When a Mo atom (in Cl3Mo; bonded to 3 Cl, and to 2 Si and 2 Ti of the surface) of reacted MoCl5 (split into Cl3Mo (on Si and Ti) and 2 × Cl (on Ti)) on pristine C54 TiSi$_2$(001) (surface concentration Γ = 0.64 nm⁻²) is calculated with r2SCAN+rVV10 (remark: the thin slab distorts; the surface is metastable, as it has a lower form; may be in another magnetic state; other products may be lower), the vertical distance above the highest heavy atom of the adsorbate-free surface is 2.0 Å.
We ran r2SCAN on PBEsol geometries on randomly placed Hf atoms on Ta sites in Ta [Im-3m] (12.0 per 100 lattice sites) and found that its approx. Ta share of PDOS(E$_F$) is 90 % and its approx. Hf share of PDOS(E$_F$) is 10 %.
We ran r2SCAN on an O atom (bonded to 4 Ga; to 3 Ga without the defect; 2.82 Å from the defect) at interstitial H (charge -1; as H on metal; nearest metals Ga at 1.6 Å, Zn at 2.0 Å, Ga at 3.1 Å, Zn at 3.1 Å and Zn at 3.2 Å) in amorphous gallium zinc oxide with an atomic Ga:Zn ratio of 5:1 (remark: such values missed their lab check; a learned potential made the glass; usually not the lowest form at this charge; includes a lasting rearrangement of the glass) and found that its ¹⁷O quadrupole coupling C_Q (eQV_zz/h) is 2.32 MHz and its asymmetry η$_Q$ of the quadrupole coupling tensor is 0.38.
We ran LAK ΔSCF on r2SCAN geometries on a Zn atom (with a share of the trapped electrons; neighbours O at 2.05, 2.07 and 2.12 Å; nearest metal Zn at 2.38 Å; 1.41 Å from the defect) at an O vacancy with one H 4.0 Å away (charge -1; as H on metal; the missing O was bonded to 1 Ga and 2 Zn; the metals nearest to the vacant site are Zn at 1.4 Å, Zn at 1.7 Å, Ga at 2.1 Å, Ga at 3.1 Å and Zn at 3.2 Å) in amorphous gallium zinc oxide with an atomic Ga:Zn ratio of 1:2 (remark: not checked against measurements; a learned potential made the glass; metals trap two of the electrons, and in HSE06 such forms are almost never as stable as charge +1; without the cell's charged background, about 0.2 eV higher per unit of positive charge) and found that its Zn 2p core-level binding energy shift relative to the Zn average in the defect-free film is -0.09 eV.
When the oxidation of the Al–P bond in the AlP cluster model Al(OH)$_2$(H$_2$O)-PH$_2$ by Br$_2$ in aqueous solution (stepwise oxidative pathway, 1 M etchant, 3 added explicit waters) is calculated with r2SCAN-D4/SMD//B3LYP-D4 (remark: this method missed its lab check; rough, as its top isn't a saddle; the metal has fewer neighbors than in many solids, so may react far more easily than its film; the metal may hold too few waters; ωB97M-V's barriers on metals are below measured ones), the Gibbs free energy barrier at 25 °C (largest rise from the reactants or any preceding minimum) is 0.0 kJ mol⁻¹ and the log10 of the Eyring rate constant per bond (s⁻¹) at 25 °C and 1 M etchant is 12.8.
When a complex of Al-site Ga and Al-site Y in α-alumina (charge +1, spin 1/2, about C1 symmetry, nucleus: Y with 8 O at 2.07 to 3.07 Å, part of the defect, 4.24 Å from the atom with the most spin) is calculated with HSE06 (remark: the isotropic part lacks core polarization), the ⁸⁹Y isotropic hyperfine coupling constant is -5.39 MHz and the axial component b of the ⁸⁹Y hyperfine tensor (where A∥ = a + 2b) is -1.99 MHz.
When a complex of a substitutional Bi dopant and a Si self-interstitial in diamond cubic silicon [#227] (total magnetic moment 1 μB for q = +2 and 0 μB for q = +1, metastable configuration at q = +1) is calculated with HISS (remark: one charge is never the lowest (negative U); it has rearranged away from the named sites; the pair isn't bound at some charges; such values missed their lab check), the 0 K emission peak width (FWHM) for capture of a CBM electron by the +2 charge state is 0.12 eV and the luminescence band width at 0 K for capture of a hole by the defect with charge +1 is 0.18 eV.
When an N atom (in C3H9AlN; bonded to 3 C and Al) of reacted AlH3(NMe3) (split into C3H11AlN (on Ir and O) and H (on Ir)) on (2×2)-O_fcc/Ir(111) at θ_O = 0.25 (surface concentration Γ = 0.98 nm⁻²) is calculated with r2SCAN ΔSCF on r2SCAN+rVV10 geometries (remark: not checked against measurements; other products may be lower), the initial-state part of the N 1s shift (relative to N bonded to 3 C and Al in gaseous AlH3(NMe3), after adding the adsorbate-free surface's work function) is 2.34 eV.
When In-site Bi in ordered In$_{0.75}$Al$_{0.25}$As [#215] (alloy with an ordered atomic arrangement) is calculated with r2SCAN+rVV10, the number of singly occupied orbitals in the +2 charge state is 0.0, the number of singly occupied orbitals in the +1 charge state is 1, the number of singly occupied orbitals in the 0 charge state is 0.0 and the on-site magnetic moment of Bi in the +1 charge state, integrated over the PAW sphere is -0.01 Bohr magnetons.
When the ligand transfer F* + Ti(NMe2)4 → NMe2* + TiF(NMe2)3, which hands NMe2 to a top Hf atom (originally bonded to 6 F) on HfF$_4$(100) surface (1.52 nm² slab cell) is calculated with r2SCAN+rVV10 (remark: not checked against measurements), the energy of the lowest-energy bound state located relative to the separated reactants is -2.68 eV and the reaction energy from the most strongly bound state found to the separated products is 2.07 eV.
We ran PBEsol on HSE06 geometries on a substitutional Cu dopant in germanium-I (at the measured lattice, charge -1, spin 1, about C3v symmetry, nucleus: Ge with 4 Ge at 2.44 to 2.45 Å, 3.96 Å from the atom with the most spin, mean of 3 alike) (remark: the ground state is unsure; probably depends on the cell's size; sensitive to the k-mesh) and found that its atomic spin population (Voronoi partitioning) is 0.018 electrons.
When an H atom (of a hydroxyl; nearest O at 0.992 and 1.59 Å; its O has Zn at 2.01 Å (which has 4 O), Zn at 2.04 Å (4 O), Zn at 2.11 Å (4 O)) at interstitial H (charge -1; as a hydroxyl; nearest metals Zn at 2.4 Å, Ga at 2.4 Å, Zn at 2.5 Å, Zn at 2.7 Å and Zn at 2.7 Å) in amorphous Ga-Zn oxide (Ga:Zn = 1:5) is calculated with LAK on r2SCAN geometries (remark: such values missed their lab check, which had only other elements; a learned potential made the glass; metals trap two of the electrons, and in HSE06 such forms are almost never as stable as charge +1; includes a lasting rearrangement of the glass), the ²H NMR quadrupolar coupling parameter C_Q is 0.199 MHz and the asymmetry η$_Q$ of the quadrupole coupling tensor is 0.01.
We ran ωB97M-V//r2SCAN+rVV10 on the reaction La* + 3 F* + 2 H2O(g) → La vacancy + LaF(OH)2(g) + 2 HF(g) at a top La atom (originally bonded to 9 F) on LaF$_3$(0001) surface (1.33 nm² slab cell) (remark: r2SCAN+rVV10 missed its lab check on which materials etch) and found that its ΔE$_{overall}$ per atom removed is 7.87 eV.
When an In atom (bonded to 5 O; 3.75 Å from the defect) at an O vacancy holding two H (charge 0; as two H on metals; the missing O was bonded to 2 In and 2 Ga; nearest metals Ga at 1.8 Å, In at 2.3 Å, Ga at 2.5 Å, In at 2.6 Å and Ga at 3.5 Å) in amorphous indium gallium oxide with an atomic In:Ga ratio of 3:1 is calculated with r2SCAN (remark: not checked against measurements; a learned potential made the glass; with the core hole its sign may differ), the initial-state contribution to the In 1s binding energy shift from the average over In atoms in the defect-free film is 0.34 eV and the defect-induced initial-state shift in the In 1s binding energy of the same atom is -0.05 eV.
When Sc-site Mg in cubic scandium oxide (Sc site with 6 O ligands, mean bond length 2.12 Å, net spin moment 1 μB when the charge is 0 and 0 μB when it is -1, metastable geometry at charge -1) is calculated with r2SCAN (remark: the same atoms are lower as another defect; from an extrapolated curve; such values missed their lab check), the reorganisation energy λ for q = 0, starting at the q = -1 equilibrium geometry is 0.69 eV and the Huang–Rhys factor in charge state 0, starting from the geometry of charge state -1 is 17.
When a complex of Si-site Al and C-site B in 4H-silicon carbide (4H polytype, charge -1, spin 1/2, on the hexagonal site of Si and the quasi-cubic site of C, about Cs symmetry, nucleus: C with 3 Si at 1.85 Å and 1 Al at 1.96 Å, 3.29 Å from the atom with the most spin) is calculated with HSE06, the principal ¹³C hyperfine coupling constant of smallest magnitude is 6.00 MHz, the principal ¹³C hyperfine coupling constant of intermediate magnitude is 6.43 MHz, the principal ¹³C hyperfine coupling constant of largest magnitude is 16.5 MHz and the part of the ¹³C hyperfine constant a$_{iso}$ due to core-electron spin polarization is -3.29 MHz.
When a C atom (bonded to 3 H and C) of intact adsorbed BuSH on hydroxylated monoclinic ZrO$_2$($\bar{1}$11) surface (4.5 bridging OH/nm²) (surface concentration Γ = 0.75 nm⁻²) is calculated with HSE06 ΔSCF on r2SCAN+rVV10 geometries (remark: not checked against measurements; at best metastable, as a reacted form is lower; a bond of the surface opens), the core-level C 1s binding-energy shift (relative to C bonded to 3 H and C in gaseous BuSH) is -1.11 eV.
We ran a mean-field microkinetic model on optB88-vdW//rev-vdW-DF2 (worse than guessing on published processes) on thermal ALD of TiSi on Si-terminated TiSi(210) (axes b < c < a) from TiCpCl3, then Si3H8 (doses: 10 Pa for 2 s then 100 Pa for 10 s, with 5 s purges) (remark: this model missed its lab check; the model has no sink for the precursor's carbon, so any that stays limits growth; some by-products' volatility is assumed; no growth of TiSi, with solid C favoured; that may be false, as this functional puts deposition too far uphill) and found that its net Si GPC at 300 °C is 0.00 atoms/nm², its net Ti GPC at 300 °C is 0.00 atoms/nm², its net Si GPC at 400 °C is 0.022 atoms/nm² and its net Ti GPC at 400 °C is 0.011 atoms/nm².
We ran r2SCAN on an O atom (bonded to 1 In and 2 Ga; 3.05 Å from the defect) at an O vacancy (charge 0; the missing O was bonded to 1 In and 2 Ga; nearest metals Ga at 1.4 Å, In at 1.9 Å, Ga at 2.2 Å, In at 3.6 Å and Ga at 3.7 Å) in amorphous indium gallium oxide with an atomic In:Ga ratio of 1:1 (remark: such values missed their lab check; a learned potential made the glass) and found that its ¹⁷O quadrupole coupling C_Q (eQV_zz/h) is 5.34 MHz and its asymmetry η$_Q$ of the quadrupole coupling tensor is 0.43.
We ran RPBE at r2SCAN's lattice on a complex of O-site N and Hf-site Sc in hafnium oxide [#29] (charge +2, at a 3-fold site of O, C1 symmetry, local vibrational mode: the only one) (remark: its lab check passed, but had no case like this) and found that its harmonic vibrational wavenumber is 910 cm-1.
When a shorted MIM capacitor with a wurtzite AlN(0001) dielectric and Al(111) electrodes (8 cation planes thick, fcc Al strained to fit the film, abrupt single-domain model, polarized from bottom to top, with one N vacancy in the layer of cation plane 3 from the bottom, one per 58 Å², neutral cell, planes counted from the interface that the polarization points away from) is calculated with r2SCAN+rVV10 (remark: not checked against measurements; an electrode reconstructed), the local band energy relative to E$_F$ in cation plane 7, with the defect minus without is -0.18 eV and the local band energy relative to E$_F$ in cation plane 8, with the defect minus without is -0.04 eV.
We ran HSE06 on r2SCAN geometries on sp²-bonded amorphous BN with a single Sc interstitial (ground-state site in each structural model, averaged over models) (remark: not checked against measurements; the glass is a bond-switching model; the guest binds to a flaw of the glass in some cells; an electronic state is unsure; charge or spin leaves the guest in some cells) and found that its double donor level (2+/+) above E$_v$ is 0.49 eV.
When an O atom (neighbours Ga at 1.93 Å (which has 5 O), In at 2.11 Å (6 O), In at 2.27 Å (6 O)) in amorphous In-Ga-Zn-O (In:Ga:Zn = 1:4:1) (quenched, defect-free, sample ID 2, 1 eV broadening applied, energy calibrant: measured ZnO peak) is calculated with r2SCAN with a full core hole (remark: not checked against measurements; a learned potential made the glass), the absolute height of the 1st of 5 peaks in the oxygen K-edge absorption spectrum is 0.92 Mb, the peak absorption cross section at the oxygen K edge (2nd peak out of 5) is 0.80 Mb, the O K-edge XANES intensity at the top of peak 3 of 5 (as a cross section) is 0.77 Mb, the O K-edge absorption cross section at the 4th of 5 peaks is 0.47 Mb and the O K-edge absorption cross section at the 5th of 5 peaks is 0.44 Mb.
We ran r2SCAN molecular dynamics on a recoiling N atom in gallium nitride [#186] (hexagonal wurtzite lattice, struck atom bound to 4 gallium atoms, cell of 192 atoms at 0 K, knocked away from one of them at roughly 3° to the bond line, 68° from heading straight for a bonded atom and 107° from the hexagonal axis, initial line of flight missing the nitrogen atom 4.3 Å ahead by 1.4 Å, a single recoil of 17.2 eV) and found that its ΔE$_{pot}$ at 26.07 fs (relative to the pristine crystal) is 12.94 eV, its ΔE$_{pot}$ at 39.26 fs (relative to the pristine crystal) is 12.44 eV, its ΔE$_{pot}$ at 58.87 fs (relative to the pristine crystal) is 13.52 eV, its ΔE$_{pot}$ at 86.38 fs (relative to the pristine crystal) is 13.79 eV, its ΔE$_{pot}$ at 132.28 fs (relative to the pristine crystal) is 13.24 eV and its ΔE$_{pot}$ at 196.45 fs (relative to the pristine crystal) is 12.94 eV.
When Br⁻ coordination to aqueous [InBr(H$_2$O)$_5$]²⁺ forming [InBr$_2$(H$_2$O)$_4$]⁺ and releasing H$_2$O is calculated with DLPNO-CCSD(T)/CBS//B3LYP-D4 plus ωB97M-V/SMD solvation with no outer waters (remark: the same calculation in ωB97M-V/SMD missed its lab check; the method's mean absolute error on like measurements is 9.5 log units), the log10 K$_{assoc}$ at T = 25 °C is 11.5.
We ran harmonic transition-state theory on RPBE//rev-vdW-DF2 on the reaction Ni(dmap)2* → Ni(dmap)* + dmap* on Al/Ni-terminated NiAl(110) precovered with 11.0 H per nm² (1.64 nm² cell, dmap: 1-dimethylamino-2-propoxide) (remark: the barrier may be far too high, as the path may not begin at the reactant's lowest pose; the saddle has no imaginary mode on a rigid slab; the surface itself rearranges; a lower path may have been missed; DFT didn't follow the whole path; may be too fast, as any rise to the separated fragments isn't counted) and found that its log10 k$_{fwd}$ (s⁻¹) at 200 °C is 5.3, its log10 k$_{fwd}$ (s⁻¹) at 300 °C is 6.5 and its log10 k$_{fwd}$ (s⁻¹) at 400 °C is 7.5.
When gaseous PdF3 (name: palladium trifluoride) is calculated with binary-encounter-Bethe (BEB) theory on G0W0 levels//ωB97X-D3(BJ) (remark: not checked against measurements), the total electron impact ionisation cross-section at 200 eV is 7.91 Å², the total electron impact ionisation cross-section at 500 eV is 5.24 Å² and the total electron impact ionisation cross-section at 1000 eV is 3.34 Å².
When a Zn atom (bonded to 4 O; 3.49 Å from the defect) at interstitial H (charge -1; as H on metal; nearest metals Zn at 1.7 Å, Zn at 1.7 Å, Zn at 2.6 Å, Zn at 2.7 Å and Zn at 2.9 Å) in amorphous indium zinc oxide with an atomic In:Zn ratio of 1:2 is calculated with r2SCAN (remark: such values missed their lab check; a learned potential made the glass; usually not the lowest form at this charge; includes a lasting rearrangement of the glass), the zinc-67 quadrupolar coupling C_Q is 21.2 MHz and the asymmetry η$_Q$ of the quadrupole coupling tensor is 0.82.
When near-surface diffusion of O away from the bulk in Al/Co-terminated CoAl(110) (4.4 O/nm² adlayer (3 per cell), initial state: weakest-bound atom at its most stable site up to 2.15 Å deep, final state: at its most stable surface site, others adsorbed throughout) is calculated with RPBE + harmonic transition-state theory on rescaled rev-vdW-DF2 geometries and vibrations (remark: not checked against measurements; a lower route may have been missed; the saddle leads to a state with another adatom moved), the rate constant at 200 °C expressed as log₁₀(k/s⁻¹) is 7.6, the rate constant at 300 °C expressed as log₁₀(k/s⁻¹) is 8.5 and the rate constant at 400 °C expressed as log₁₀(k/s⁻¹) is 9.2.
When thermal atomic layer deposition of Co on Co(0001) using CoH(PF$_3$)$_4$ and 1,3-cyclohexadiene (doses: 10 Pa for 2 s then 100 Pa for 10 s, with 5 s purges, chd: 1,3-cyclohexadiene) is calculated with a mean-field microkinetic model on rev-vdW-DF2 (worse than guessing on published processes) (remark: this model missed its lab check; no growth of Co, with solid C favoured; that may be false, as this functional puts deposition too far uphill), the net Co GPC at 200 °C is 0.00 atoms/nm².
When C_O with added H near the a-Al$_2$O$_3$/a-In$_3$GaZn$_2$O$_8$ interface (in the amorphous In$_3$GaZn$_2$O$_8$, 2.3 Å away from interface 1) is calculated with r2SCAN (remark: one site in one model; one charge is only metastable; the glass itself may hold the carrier; the passivant doesn't stay bonded at the defect; includes a wider rearrangement of the stack; an unsure charge correction; the same calculation in HSE06 missed its lab check), the defect level (+5/-1) above E$_V$ of a-In$_3$GaZn$_2$O$_8$ is 1.77 eV.
We ran RPBE on a single Ga adatom on TiN(111) with 1 ML of O occupying the sites of the next N layer (remark: the same calculation in r2SCAN+rVV10 missed its lab check on metal adatoms; an idealized termination) and found that its energy change on adsorbing an isolated atom on the surface (negative if bound) is -2.222 eV.